Simulation summary

According to r2SCAN+rVV10, F-43m AlSb(110) on Pn-3m Cu2O(110), fit 2 has a work of separation of 1.27 J m⁻², a shortest film–substrate distance of 1.79 Å and an interfacial dipole energy of 0.593 eV.

According to r2SCAN+rVV10, tetragonal TiAl3(112) deposited on hexagonal Ru(10-11) has a work of separation of 5.28 J m⁻², a shortest film–substrate distance of 2.47 Å and a work function of TiAl3 minus that of Ru of -0.778 eV.

At the r2SCAN+rVV10 level, orthorhombic Rb2PtS2(001) deposited on rhombohedral Al2O3(11-23) shows a work of separation of 0.858 J m⁻², a shortest film–substrate distance of 2.44 Å and an interfacial dipole energy of -3.18 eV.

At the r2SCAN+rVV10 level, Ag(111) on Sr-ended SrHfO3(101) (orthorhombic perovskite structure) (remark: this method failed a lab check: a work of adhesion's change between two substrates) shows a work of separation of 0.720 J m⁻², a W_ad (capped at 2γ_metal) of 0.720 J m⁻² and a wetting angle of 115 degrees.

According to r2SCAN+rVV10, face-centered cubic Au(111) deposited on hexagonal Li3P(10-10) (remark: this method failed a lab check: work of separation) has a work of separation of 1.13 J m⁻².

At the r2SCAN+rVV10 level, cubic ZnSe(110) deposited on cubic La2Hf2O7(110) shows a work of separation of 0.721 J m⁻², a shortest film–substrate distance of 1.96 Å and an interfacial dipole energy of 1.57 eV.

According to r2SCAN+rVV10, Ru(0001) on MgO(001) (rock salt type) (remark: this method failed a lab check: a work of adhesion's change between two substrates) has a work of separation of 0.850 J m⁻², a W_ad (capped at 2γ_metal) of 0.852 J m⁻² and a wetting angle of 137 degrees.

According to r2SCAN+rVV10, cubic MgSe(100) deposited on cubic LaN(100) has a work of separation of 1.06 J m⁻², a shortest film–substrate distance of 2.45 Å and an interfacial dipole energy of 2.60 eV.

At the r2SCAN+rVV10 level, face-centered cubic Pt(100) deposited on trigonal Hf2N2S(01-11), fit 3 (remark: this method failed a lab check: work of separation) shows a work of separation of 2.45 J m⁻².

At the r2SCAN+rVV10 level, delafossite PtCoO2(01-12) deposited on hexagonal Sc2O2S(0001) (remark: this method failed a lab check: work of separation) shows a work of separation of 1.41 J m⁻².

At the r2SCAN+rVV10 level, Pm-3m BaSnO3(110) on Cm ScAl3N4(010) [wurtzite (11-20)] shows a work of separation of 1.88 J m⁻², a shortest film–substrate distance of 1.78 Å and an interfacial dipole energy of -0.305 eV.

At the r2SCAN+rVV10 level, Au(111) on MoC(10−10) (tungsten carbide type) shows a work of separation of 2.47 J m⁻², a W_ad (capped at 2γ_metal) of 2.45 J m⁻², a wetting angle of 0 degrees and an interfacial distance of 1.95 Å.